Computed values

rev-vdW-DF2 predicts that TiI₄* on Ti-precovered Al-terminated γ-TiAl(110) (19.0 Ti per nm²) (periodic surface cell of 1.37 square nanometres) (remark: the surface itself rearranges; the layer rearranges into a lower form than its reference; an adsorbed state may be short-lived; it may split as it lands) has a ΔΦ (after minus before adsorption) of 0.08 eV and a top harmonic vibrational frequency of the adsorbed species of 186 cm^-1.

rev-vdW-DF2 predicts that Ru(acac)3 adsorbed on Al-terminated RuAl(100) precovered with 14.9 Al per nm² (1.61 nm² cell, acac: acetylacetonate) (remark: the layer is metastable) has a ΔΦ (after minus before adsorption) of -0.94 eV and a top harmonic vibrational frequency of the adsorbed species of 3095 cm^-1.

rev-vdW-DF2 gives Ru(C5H7O2)3 adsorbed on Al-modified Ru(0001) (13.2 Al adatoms per nm²) (1.59 nm² cell, acac: acetylacetonate) (remark: the surface itself rearranges; the search may have missed a lower arrangement of the layer) a ΔΦ (after minus before adsorption) of -0.95 eV.

rev-vdW-DF2 predicts that HCOOH adsorbed on the Mo(110) surface precovered with 6.2 × 10^14 O atoms/cm² (periodic surface cell of 1.12 square nanometres) has a ΔΦ (after minus before adsorption) of -0.23 eV.

r2SCAN+rVV10 gives adsorbed TaCl₅ on bare Ti(0001) (adsorbed as the whole molecule, 0.84 per square nanometre) (remark: the slab's magnetism is unchecked; the slab's magnetism is probably much exaggerated; at best metastable, as a reacted form is lower in r2SCAN+rVV10) a change in surface work function due to the adsorbate of 0.71 eV and an adsorbate spin magnetic moment from Hirshfeld partitioning (absolute value) of 0.71 μB.

rev-vdW-DF2 gives Al(N(CH3)2)(Me-amd) adsorbed on Al-terminated NiAl(100) (Me-amd: N,N'-dimethylacetamidinate) a work function change upon adsorption at one adsorbate per 1.49 nm² of -0.89 eV and a top harmonic vibrational frequency of the adsorbed species of 3052 cm^-1.